r²SCAN gives a Re(Zr) center in monoclinic zirconium dioxide (charge +3, atom: Zr with 7 O at 2.04 to 2.31 Å, 4.0 Å from the defect) a ground-state q_Bader(Zr) of 2.68 e and a Δq_Bader(Zr) relative to the pristine bulk of 0.02 e.

r²SCAN predicts that Zr on La's site in hexagonal La2O3 (P-3m1) (charge -1, atom: Zr with 5 O at 2.07 to 2.24 Å, part of the defect) has a ground-state q_Bader(Zr) of 2.01 e.